Calculated properties

We ran SG4 on LaYO$_{3}$ (lanthanum yttrium oxide) [R$\bar{3}$] and found that its theoretical energy band gap is 3.97 eV.
When a silicon substitutional on tin in SrSnO$_{3}$ (strontium stannate) [R$\bar{3}$c] (1-in-8 replacement) is calculated with vdW-DF2, the theoretical largest energy gap near the Fermi level is 1.062 eV and the theoretical HOMO-LUMO gap is 1.062 eV. In the lab, undoped SrSnO3 (orthorhombic perovskite, Pnma) shows a band gap of 4.27 eV (indirect).
We ran PET-OMat-S (machine-learned potential) on PdCoNiAuIn6 [Pm] and found that its shear modulus (VRH average) is 33.65 GPa, its Young's modulus E in the Hill approximation is 89.01 GPa, its maximum phonon frequency at Γ (simulation cell) is 190.2 1/cm, its Poisson's ratio (Voigt–Reuss–Hill average) is 0.323, its polycrystalline longitudinal sound velocity is 3.732 km s⁻¹ and its S-wave velocity of the polycrystalline material is 1.909 km s⁻¹.
When Y$_{9}$Al$_{3}$S$_{2}$O [P$\bar{3}$m1] is calculated with DFT (PBEsol), the V/N is 24.1 A^3/atom.
We ran DFT (PBEsol) on the (100) face of Ta$_{3}$V$_{2}$C$_{5}$ [C2/m] (film 13.3 angstroms in thickness) and found that its work function Φ is 4.27 eV.
We ran r2SCAN meta-GGA on a neutral arsenic interstitial in Ba$_{4}$As$_{2}$ClI [P2/m] (supercell of 32 atoms) and found that its net μ$_{spin}$ per cell is 1 μ_B and its largest on-site spin moment is 0.265 μ_B.
When a neutral gold-on-zinc antisite in Pd$_{2}$AuZn [P4/mmm] (supercell of 32 atoms) is calculated with DFT (PBEsol), the DOS near E$_{F}$ (about ±0.4 eV) is 0.310 states/eV per atom.
We ran rVV10 on La$_{2}$PbI$_{2}$ [R$\bar{3}$m] (remark: without LO-TO splitting) and found that its ω$_{max}$(Γ) is 138 1/cm.
When the (11-20) surface of Sn2Ge3Se2Te3 [R3m] (6.3 Å film) is calculated with HISS (remark: doubtful: it includes the strain energy of another functional's geometry), the surface energy is 0.32 J/m2.
We ran HISS+SOC on V11Ir [C2/m] and found that its DOS near E$_{F}$ (about ±0.4 eV) is 0.920 states/eV per atom.
We ran rVV10 on Sn substituting for Se (site 1 of 2) in ε-InSe [P-6m2] (1 in 16) (remark: doubtful: the moment doesn't fit the electron count, so bands are partly filled on this k-mesh) and found that its net μ$_{spin}$ per cell is 1.556 μ_B and its largest on-site spin moment is 0.307 μ_B.
We ran r2SCAN+rVV10 on a neutral aluminum interstitial in CaCuAl [I4/mmm] (supercell of 30 atoms) and found that its DOS near E$_{F}$ (about ±0.4 eV) is 0.336 states/eV per atom.